DFT results

MS2 gives In2Ga3BAs6 [Pm] a strong-absorption edge at α = 10 × 10⁴ cm⁻¹ of 1.886 eV, a reflectivity at 589 nm of 39.21 %, a refractive index at 589 nm of 4.188, an extinction coefficient at 589 nm of 0.801, a refractive index at 193 nm of 1.275 and an extinction coefficient at 193 nm of 2.596.
rSCAN gives Ba3As2S8 [P-3m1] a strong-absorption edge at α = 10 × 10⁴ cm⁻¹ of 3.360 eV, a reflectivity at 589 nm of 19.27 %, a refractive index at 589 nm of 2.563, an extinction coefficient at 589 nm of 0.058, a refractive index at 193 nm of 2.356 and an extinction coefficient at 193 nm of 1.721.